BaSrPtGa in R3m, rhombohedral, pressure: 2 GPa
functional: hybrid DFT (HSE06)
volume: 34 Å³ per atom

In2SnTe2S3 in P1, triclinic
functional: hybrid DFT (HSE06)
remark: doubtful: it includes the strain energy of another functional's geometry
E_mix (ref. In2SnS5 and In2SnTe5, both P1): 9.562 meV atom⁻¹

CaSr3Zn2 in P4mm, on the lattice of BaSr3Zn2
functional: DFT-PBEsol
density of states within about 0.2 eV of the Fermi energy: 0.837 states/eV per atom
orientationally averaged unscreened plasma frequency: 3.619 eV
in-plane Drude plasma frequency: 3.647 eV
Drude ħω_p (c-axis component): 3.563 eV
orientationally averaged ρλ figure of merit: 20.25 10⁻¹⁶ Ω m²
bulk resistivity × MFP, basal plane: 19.28 10⁻¹⁶ Ω m²

PdSiSO2 in Pmma, orthorhombic, pressure: 4 GPa
functional: r2SCAN+rVV10
mass per unit volume: 5.803 g/cm^3
⟨dNN⟩: 1.905 angstrom
mean Pd-site bond distance (CN = 4): 2.196 angstrom

Ba2AuP in Fm-3m, cubic, biaxially strained by -0.75% in the (111) plane
functional: DFT (r2SCAN)
total energy per atom referenced to zero strain: 0.752 meV atom⁻¹
average in-plane stress (σxx + σyy)/2 (tensile > 0): -0.528 GPa

ordered Ga0.25Al0.75P0.25Sb0.75 in R3m, rhombohedral
functional: HSE12s
remark: doubtful
computed smallest direct gap: 0.238 eV

epsilon-Ag3Sn in Pmmn
functional: DFT (r2SCAN)
remark: without LO-TO splitting
top zone-centre optical mode: 151 cm⁻¹

AuAsCO in P21/m, monoclinic
functional: HSE06+D3(BJ)
electron effective mass m*: 0.63 m₀